{"compound": "clean (-111) face of HfO2 in the monoclinic phase", "system": "C atom (in C6H4N3; bonded to H and 2 C; one of 4 alike) of reacted benzotriazole (split into C6H4N3 (on Hf) and H (on O)), coverage 0.76 per nm²", "method": "PBEsol ΔSCF on r2SCAN+rVV10 geometries", "remark": "its lab check passed, but had no case like this; other products may be lower", "C 1s BE (vs. E_vac of the adsorbate-free surface, one-point calibration to experiment) [eV]": 289.81}
{"compound": "quartz (SiO2)", "space_group": "P3221, trigonal", "system": "Si-site Zr complexed with the O self-interstitial, net spin 1 μB at charge -1 and 0 μB at charge -2, in a metastable form at charge -1", "method": "r²SCAN", "remark": "such values missed their lab check", "emission FWHM at 0 K for electron capture in charge state -1 [eV]": 0.71, "PL FWHM (0 K, hole capture, initial charge -2) [eV]": 0.55}